First-principles data

With DFT-r2SCAN, we obtain for Hg2Zn3(CN)4Cl2 (space group Cm) an electronic part of the relative permittivity (ε$_{el}$) of 3.01.
Calculations on hexagonal sodium hexafluorophosphate (NaPF$_{6}$) (space group P6$_{3}$22) with DFT-r2SCAN yield an electronic part of the relative permittivity (ε$_{el}$) of 1.62.
With DFT-r2SCAN, we obtain for orthorhombic Cs$_{3}$LiAg$_{2}$Te$_{3}$ (space group Cmcm) an electronic part of the relative permittivity (ε$_{el}$) of 5.08.
With DFT-HSE06, we obtain for orthorhombic lithium metatitanate (Li$_{2}$TiO$_{3}$) (space group Imm2) an electronic part of the relative permittivity (ε$_{el}$) of 4.23, a lowest zone-centre optical mode frequency of 157 cm⁻¹ and a highest zone-centre vibrational frequency including the LO shift of 879 cm⁻¹.
With DFT-r2SCAN, we obtain for orthorhombic KBaP (space group Pnma) an electronic part of the relative permittivity (ε$_{el}$) of 5.39.
With DFT-r2SCAN, we obtain for Sr2WO5 (space group Pna21) an electronic part of the relative permittivity (ε$_{el}$) of 4.05, a lowest zone-centre optical mode frequency of 30 cm⁻¹, a highest zone-centre vibrational frequency including the LO shift of 874 cm⁻¹ and a mean infrared-active phonon frequency of 95 cm⁻¹.
With DFT-r2SCAN, we obtain for rhombohedral LiRaCl$_{3}$ (space group R$\bar{3}$c) an electronic part of the relative permittivity (ε$_{el}$) of 3.12, a lowest zone-centre optical mode frequency of 13 cm⁻¹, a highest zone-centre vibrational frequency including the LO shift of 330 cm⁻¹ and a mean infrared-active phonon frequency of 73 cm⁻¹.
With DFT-HSE06, we obtain for KBrO3 (space group R3m) an electronic part of the relative permittivity (ε$_{el}$) of 2.48, a lowest zone-centre optical mode frequency of 78 cm⁻¹ and a highest zone-centre vibrational frequency including the LO shift of 882 cm⁻¹.
Calculations on orthorhombic GeOS (space group Cmc2$_{1}$) with DFT-r2SCAN yield an electronic part of the relative permittivity (ε$_{el}$) of 4.12.
With DFT-r2SCAN, we obtain for triclinic Pr$_{2}$SiO$_{4}$(CN$_{2}$) (space group P$\bar{1}$) an electronic part of the relative permittivity (ε$_{el}$) of 3.78.
With DFT-r2SCAN, we obtain for CaNbVO6 (space group Cm) an electronic part of the relative permittivity (ε$_{el}$) of 4.45.
Calculations on Cs3PO4 (space group Pmmn) with DFT-r2SCAN yield an electronic part of the relative permittivity (ε$_{el}$) of 2.74, a lowest zone-centre optical mode frequency of 41 cm⁻¹ and a highest zone-centre vibrational frequency including the LO shift of 1045 cm⁻¹.